{"formula": "PrFeO3", "sg": "Pnma", "xc": "r²SCAN+U", "rigidity modulus [GPa]": 85, "elastic modulus [GPa]": 220}
{"formula": "CaCu2O3", "sg": "Cmmm", "xc": "r²SCAN+U+rVV10", "rigidity modulus [GPa]": 53, "elastic modulus [GPa]": 140}
{"formula": "B2 ScAl", "sg": "Pm-3m", "xc": "r2SCAN meta-GGA", "rigidity modulus [GPa]": 46.9, "elastic modulus [GPa]": 118}
{"formula": "BaPtS3", "sg": "Pnma", "xc": "r2SCAN meta-GGA", "rigidity modulus [GPa]": 30, "elastic modulus [GPa]": 77}
{"formula": "perovskite YVO3", "sg": "Pnma", "xc": "r²SCAN+U", "rigidity modulus [GPa]": 94, "elastic modulus [GPa]": 243}
{"formula": "K4Fe3AlO8", "sg": "Cc", "xc": "r²SCAN+U", "rigidity modulus [GPa]": 30, "elastic modulus [GPa]": 77}
{"formula": "BN", "sg": "F-43m", "xc": "r²SCAN+rVV10", "rigidity modulus [GPa]": 405, "elastic modulus [GPa]": 905, "experimental value": "shear modulus = 405 GPa (cubic, polycrystal, 298 K), Young's modulus = 900 GPa (cubic)"}
{"formula": "antifluorite distrontium silicide", "xc": "r2SCAN meta-GGA", "rigidity modulus [GPa]": 20, "elastic modulus [GPa]": 49}
{"formula": "Mn2Si3O8", "sg": "P2221", "xc": "r2SCAN meta-GGA", "rigidity modulus [GPa]": 31, "elastic modulus [GPa]": 78}
{"formula": "Ta2Mo2O11", "sg": "R-3m", "xc": "r²SCAN+rVV10", "rigidity modulus [GPa]": 29, "elastic modulus [GPa]": 73}
{"formula": "ordered In0.5Ga1.5O3", "sg": "Cm", "xc": "r2SCAN meta-GGA", "rigidity modulus [GPa]": 56, "elastic modulus [GPa]": 141}
{"formula": "Cu2TiO4", "sg": "Imma", "xc": "r²SCAN+U", "rigidity modulus [GPa]": 52, "elastic modulus [GPa]": 141}
{"formula": "MnCoB4", "sg": "Pmn21", "xc": "r2SCAN meta-GGA", "rigidity modulus [GPa]": 239, "elastic modulus [GPa]": 573}
{"formula": "Ni3PdO4", "sg": "Cmmm", "xc": "r2SCAN meta-GGA", "rigidity modulus [GPa]": 82, "elastic modulus [GPa]": 217}
{"formula": "BaAl2Si2", "sg": "Cmcm", "xc": "r2SCAN meta-GGA", "rigidity modulus [GPa]": 34.6, "elastic modulus [GPa]": 87}
{"formula": "CrSeBr", "sg": "F-43m", "xc": "r²SCAN+rVV10", "rigidity modulus [GPa]": 21, "elastic modulus [GPa]": 52}
{"formula": "MgFe2Ir4Al", "sg": "P4/mmm", "xc": "r2SCAN meta-GGA", "rigidity modulus [GPa]": 122, "elastic modulus [GPa]": 312}
{"formula": "barium diuranate (BaU2O7)", "sg": "I4/mmm", "xc": "r²SCAN+U", "rigidity modulus [GPa]": 41, "elastic modulus [GPa]": 100}
{"formula": "LiCdIn3Bi4", "sg": "P-43m", "xc": "r²SCAN+rVV10", "rigidity modulus [GPa]": 15, "elastic modulus [GPa]": 40}
{"formula": "sinhalite (MgAlBO4)", "xc": "r2SCAN meta-GGA", "rigidity modulus [GPa]": 122, "elastic modulus [GPa]": 299}
{"formula": "CoFe3Sc3SnO12", "sg": "P63mc", "xc": "r²SCAN+U", "rigidity modulus [GPa]": 67, "elastic modulus [GPa]": 179}
{"formula": "Bi2MnO4", "sg": "P21/c", "xc": "r2SCAN meta-GGA", "rigidity modulus [GPa]": 18, "elastic modulus [GPa]": 47}
{"formula": "Zn2GaSbN4", "sg": "I-4", "xc": "r2SCAN meta-GGA", "rigidity modulus [GPa]": 81, "elastic modulus [GPa]": 208}
{"formula": "antimony arsenide (SbAs)", "sg": "C2/m", "xc": "r²SCAN+D4", "rigidity modulus [GPa]": 16, "elastic modulus [GPa]": 40}